Simulation summary

Calculations on F on O's site in amorphous InGaZnO4 of low density (5.24 g/cm³) (at an O site originally bonded to Zn at 2.02 Å, Zn at 2.04 Å, In at 2.22 Å, In at 2.23 Å) with hybrid DFT (HSE06) (remark: a learned potential made the glass; not checked against measurements; one site in one model) yield a Fermi level, counted upwards from the conduction band minimum, at which the ion takes two electrons and parts into a neutral O vacancy and a distant ion (charge +1) of 0.65 eV.